Computed values

The Ti-Li pair (Ti_Hf–Li_i) in monoclinic HfO2 (P2_1/c) (total magnetic moment 1 μB for q = +2 and 0 μB for q = +1) was studied in HISS (remark: the same atoms are lower as another defect; such values missed their lab check), where its vertical transition energy for radiative electron capture, initial charge state +2 equals 4.41 eV.
The vacancy-H pair (V_N–H_i) in 2H-AlN (charge -2, Cs symmetry, local vibrational mode: the highest of 3) was studied in r2SCAN, where its harmonic frequency shift on replacing the defect's hydrogen with deuterium equals -607.2 cm⁻¹ and its harmonic isotopic frequency ratio ω_H/ω_D (D substituted for the H atom of the defect) equals 1.402.
H–I bond scission in adsorbed HI to give adatoms on fluorine-precovered Mo(110) (10.7 F atoms/nm²) (1.12 nm² of surface per periodic cell) was studied in RPBE//rev-vdW-DF2 (remark: the layer has a lower arrangement that the search missed; the layer rearranges into a higher form than its reference, and a lower one may exist; any barrier to entering the layer is left out; the saddle is mainly another motion than the bond's breaking; the top lies below the separated reactants or products), where its transition-state level on the energy profile, with the gas-phase reactant as zero equals -0.09 eV.
The Ti-Zn pair (Ti_In–Zn_In) in bixbyite In2O3 (Ia-3) (charge +1, spin 1/2, on the In site with 6 O at a mean 2.19 Å and the In site with 6 O at a mean 2.19 Å, about C1 symmetry, nucleus: O with 3 In at 2.16 to 2.26 Å, with the most spin) was studied in DD-PBE0 on HSE06 geometries (remark: a lower, rearranged state exists), where its ¹⁷O isotropic hyperfine coupling constant equals -45.8 MHz, its ¹⁷O anisotropic hfi parameter (A∥ − a)/2 equals -122 MHz, its ¹⁷O NQCC equals -12.9 MHz and its site spin magnetisation (Voronoi-cell integration) equals 0.818 electrons.
the aqueous cleavage of the Si-O bond of Si(OH)3-OC2H5 (a cluster model of deposited SiO2) by OH⁻ (3 further explicit waters, etchant at 1 mol/L, associative path) was studied in r2SCAN-D4/SMD//B3LYP-D4 (remark: this method missed its lab check), where its overall free-energy barrier ΔG‡ (25 °C, largest climb from the reactants or any earlier minimum) equals 49.3 kJ/mol and its log₁₀(k_TST/s⁻¹) per bond (25 °C, [etchant] = 1 M) equals 4.1.
Within HSE06 on r2SCAN geometries, an extra Sr atom in organosilicate glass (SiCOH) with one methyl group to three Si (E_F halfway between the valence and conduction band edges) (remark: not checked against measurements; the glass is a bond-switching model) is found to have a lowest-energy charge state of 2 e.
Within PBEsol on HSE06 geometries, a Ru interstitial (Ru_i) in 4H-SiC (4H polytype, charge -1, spin 1/2, about C1 symmetry, nucleus: Si with 4 C at 1.86 to 2.01 Å and 1 Ru at 2.28 Å, 2.28 Å from the atom with the most spin) (remark: the isotropic part lacks core polarization) is found to have a ²⁹Si isotropic hyperfine coupling constant of 9.13 MHz and an axial spin-dipolar term b of the ²⁹Si A-tensor (A∥ = a_iso + 2b) of -0.46 MHz.
Within PBEsol on r2SCAN geometries, Sb interstitial migration in Mo3Si (molybdenum silicide) (Pm-3n) (remark: not checked against measurements) is found to have a barrier to long-range 3D migration of 3.08 eV, a formation energy of the highest transition state for Sb migration, referenced to bulk Sb of 10.67 eV, an energy of the true interstitial relative to the lowest-energy configuration, in which it occupies a host site of 1.92 eV and an interstitial migration energy E_m along a path that never takes a substitutional site of 1.16 eV.
Within rev-vdW-DF2//r2SCAN+rVV10, the reaction Hf(CH3CN)* + CH3CN(g) → Hf(CH3CN)2* at a top Hf atom (originally bonded to 6 F) on HfF4 (100) (simulation cell with a 1.52 nm² cross-section parallel to the surface) (remark: not checked against measurements; a state may be metastable) is found to have an energy of reaction for ligand uptake of -0.87 eV.
Within r2SCAN+rVV10 on rescaled rev-vdW-DF2 geometries, Pd substituting for one Co atom at a depth of 3.8 Å in Si-terminated CoSi2(111) (remark: the same calculation in rev-vdW-DF2 missed its lab check on pure metals; the thin clean slab is slightly more stable with its upper planes slid) is found to have a ΔE for host + Pd(s) → host with Pd replacing one Co + Co(s, ferromagnetic) of 0.53 eV.
Within harmonic transition-state theory on RPBE//rev-vdW-DF2, the reaction Sc(Me-amd)Cp2* → Sc(CH3NC(CH3)NCH2)Cp2* + H* on Al/Sc-terminated Al3Sc(111) precovered with 2.5 CH3CH(CH2)CH3 per nm² (2.03 nm² cell, Me-amd: N,N'-dimethylacetamidinate) (remark: may be too fast, as any rise to the separated fragments isn't counted; the reactant is unbound in this method, so this means little) is found to have a lg(k_fwd/s⁻¹) at 200 °C of -1.1, a lg(k_fwd/s⁻¹) at 300 °C of 1.3 and a lg(k_fwd/s⁻¹) at 400 °C of 3.0.
A Zn atom (neighbours O at 1.97, 2.00 and 2.06 Å; H at 1.58 Å; nearest metal Zn at 2.78 Å; 1.58 Å from the defect) at an O vacancy holding one H (charge +1; as H on metal; the missing O was bonded to 1 Ga and 2 Zn; nearest metals Zn at 1.6 Å, Zn at 1.9 Å, Ga at 2.8 Å, Ga at 3.2 Å and Ga at 3.4 Å) in a-GaZnO (Ga:Zn = 1:1) was studied in r2SCAN (remark: not checked against measurements; a learned potential made the glass; includes a lasting rearrangement of the glass; without the cell's charged background, about 0.2 eV higher per unit of positive charge; with the core hole its sign may differ), where its initial-state Zn 1s core-level binding energy shift relative to the Zn average in the defect-free film equals 0.79 eV and its Zn 1s binding energy shift in the initial-state approximation, relative to the same atom without the defect equals 0.76 eV.
Within r2SCAN, an O atom (bonded to 1 In, 1 Ga and 1 Zn; 2.93 Å from the defect) at interstitial H (charge +1; as a hydroxyl; nearest metals Zn at 2.4 Å, In at 2.6 Å, Zn at 2.8 Å, Ga at 3.2 Å and Ga at 3.4 Å) in amorphous oxide with a metal composition of In:Ga:Zn = 3:2:1 (remark: not checked against measurements; a learned potential made the glass; without the cell's charged background, about 0.2 eV higher per unit of positive charge; with the core hole its sign may differ) is found to have an initial-state O 1s core-level binding energy shift relative to the O average in the defect-free film of -0.16 eV and an O 1s binding energy shift in the initial-state approximation, relative to the same atom without the defect of 0.21 eV.
Within r2SCAN+rVV10//rev-vdW-DF2, the Langmuir–Hinshelwood step RhH(CO)4* + H* → Rh(CO)4* + H2* on the (111) surface of Rh precovered with 9.9 H per nm² (1.01 nm² of surface per periodic cell) (remark: the same calculation in rev-vdW-DF2 missed its lab check on clean surfaces' barriers; an adsorbed state may be short-lived; it may split as it lands; the path may rise further; only an estimate, as no saddle converged; the slab's lower magnetic state isn't used) is found to have an E_act vs. separately adsorbed reactants of 0.67 eV.
A Ga atom (bonded to 4 O; 3.42 Å from the defect) at an O vacancy with one H 2.7 Å away (charge -1; as H on metal; the missing O was bonded to 1 In and 3 Zn; the metals nearest to the vacant site are In at 1.4 Å, Zn at 2.2 Å, Zn at 2.4 Å, Zn at 3.0 Å and In at 3.2 Å) in glassy InGaZnO4 was studied in HSE06 on r2SCAN geometries (remark: such values missed their lab check; a learned potential made the glass; metals trap two of the electrons, and in HSE06 such forms are almost never as stable as charge +1; includes a lasting rearrangement of the glass), where its NQCC C_Q for Ga-71 equals 9.7 MHz.
interstitial W in a-SiCN:H with 21 at.% H (total cell charge +4, mean over cells of the lowest-energy site) was studied in r2SCAN (remark: the glass is a bond-switching model; the guest binds to a flaw of the glass in some cells), where its net Bader charge of W equals 1.93 e and its total magnetization equals 0.0 μB.
Within TASK, the nitrogen vacancy with an added fluorine atom near the interface of Al2O3 deposited on GaN(0001) (Al2O3/GaN interface 1, gallium-polar (0001) orientation of the GaN, 4.1 Å into the GaN) (remark: one site in one model; shallow levels aren't counted) is found to have a stable defect charge at E_F − E_V = 0, with E_V that of GaN of 2 e and a thermodynamically stable charge state at E_F = E_CBM in GaN of 0.00 e.
Within optB88-vdW//rev-vdW-DF2, SiH3SiH2SiH2 adsorbed on the Cl-precovered (6.9 nm⁻²), Ni/Si-terminated NiSi(111) surface (1.16 nm² of surface per periodic cell) (remark: the same calculation in rev-vdW-DF2 missed its lab check on clean surfaces) is found to have a formation energy (reference species: SiH4(g), H2(g)) of -0.54 eV and an E_ads − E_ads(clean surface), positive if weaker of 0.46 eV.
Within r2SCAN+rVV10, (1,3-cyclohexadiene)(methylcyclopentadienyl)iridium adsorbed on bare Cu(111) (molecular adsorption, coverage 0.67 nm⁻²) (remark: partly dissociated, with a bond stretched by over 18%) is found to have a shortest Ir-Cu bond length between adsorbate and surface of 2.45 angstrom, a shortest C-Cu bond length between adsorbate and surface of 2.27 angstrom, a largest change in Ir–C bond distance upon adsorption of 2.012 angstrom, a largest-magnitude change in C-C bond length on adsorption (signed) of -0.044 angstrom and a largest change in C–H bond distance upon adsorption of 0.015 angstrom.
Within transition-state theory on HSE06-D3(BJ)//r2SCAN+rVV10 with a ωB97M-V cluster correction, the etch step (*Si)GeF3 + HF(g) → *SiH + GeF4(g) (HF breaking the last Ge-Si back bond; once the site has reacted with 2 HF) on Si0.5Ge0.5(100)-(2×1):H (one H per dimer atom) (at the germanium atom originally bound to fluorine at 1.73, 1.75 and 1.75 Å and to silicon at 2.39 Å, with the 2.39 Å bond being cleaved, 1.22 nm² slab model) (remark: r2SCAN+rVV10 missed its lab check on barriers; one random arrangement of the alloy) is found to have a log10(r/s⁻¹) for barrier crossing per vacant site from the gas at 1 Torr and 25 °C of -29.6, a log10(r/s⁻¹) for barrier crossing per vacant site from the gas at 1 Torr and 250 °C of -15.7, a log10(r/s⁻¹) for barrier crossing per vacant site from the gas at 1 Torr and 600 °C of -8.2, a base-10 logarithm of the first-order rate constant in s⁻¹ for reaction of the adsorbed reactant at 25 °C of -25.4, a base-10 logarithm of the first-order rate constant in s⁻¹ for reaction of the adsorbed reactant at 250 °C of -9.2 and a base-10 logarithm of the first-order rate constant in s⁻¹ for reaction of the adsorbed reactant at 600 °C of -0.6.
the reaction Si2Cl6* → 2 SiCl3* on Si-terminated NiSi2(111) precovered with 15.6 Ni per nm² (1.15 nm² of surface per periodic cell) was studied in RPBE//rev-vdW-DF2 (remark: only an estimate, as no saddle converged; further bonds break past the saddle; the reactant is unbound in this method, so this means little; the top lies below the separated reactants or products), where its forward barrier E_a,fwd, referenced to the adsorbed reactant equals -0.09 eV.
Within RPBE//r2SCAN+rVV10, the reaction Ta-O-H* + SiH3(NiPr2) → Ta-O-SiH3* + HNiPr2 (next cycle's ligand exchange; following O-H* + TaCl5 → O-TaCl4* + HCl and then O-TaCl4* + H2O → O-TaCl3(OH)* + HCl and then O-TaCl3(OH)* + H2O → O-TaCl2(OH)2* + HCl and then O-TaCl2(OH)2* + H2O → O-TaCl(OH)3* + HCl and then O-TaCl(OH)3* + H2O → O-Ta(OH)4* + HCl; the grafted Ta is bonded to one O and one OH of the surface) on SiO2(101) (α-cristobalite, 4.9 single silanols/nm²) (calculated in a cell of 1.63 square nanometers) (remark: r2SCAN+rVV10 missed its lab check on barriers; a barrierless path may exist; a higher saddle may lie on the way; the saddle covers only a later part of the step) is found to have a ΔE‡ from the start of the reaction path of 0.14 eV, an energy of the activated complex with the isolated reactants taken as zero of 0.28 eV and an overall kinetic barrier (largest E_later − E_earlier over all pairs of states, counting desorption) of 0.33 eV.
the wet chemical oxidation of the Si-Si bond in silicon (cluster model SiHF2-SiH3) by aqueous ClO⁻ (3 extra explicit H2O, [etchant] = 1 M, multistep oxidation pathway) was studied in PBE0-D3(BJ)/SMD//B3LYP-D4 (remark: this method missed its lab check; the change with temperature is unreliable; another path, with a much lower barrier, may be taken instead; a deeper minimum may come first, from which it would be higher; rough, as its top isn't a saddle; only the oxidant's O transfer was searched, and its Cl transfer may be much faster), where its log₁₀(k_TST/s⁻¹) per bond (80 °C, [etchant] = 1 M) equals 5.6.
Within transition-state theory with Eckart tunneling on CCSD(T)//ωB97X-D3(BJ), the gas-phase oxidative addition Ru(CH2CHCHCH2)(CO)2 + H2O → RuH(CH2CHCHCH2)(OH)(CO)2 (remark: the same calculation in ωB97M-V missed its lab check on rates; part of the path wasn't followed, so the barrier may be higher; may be far slower at low pressure; its basis overbinds saddles with such heavy atoms, so the barrier is probably too low) is found to have a common logarithm of the high-pressure limiting rate coefficient in cm³ molecule⁻¹ s⁻¹ at 100 °C of -26.9, a common logarithm of the high-pressure limiting rate coefficient in cm³ molecule⁻¹ s⁻¹ at 200 °C of -24.2, a common logarithm of the high-pressure limiting rate coefficient in cm³ molecule⁻¹ s⁻¹ at 300 °C of -22.3 and a common logarithm of the high-pressure limiting rate coefficient in cm³ molecule⁻¹ s⁻¹ at 400 °C of -21.0.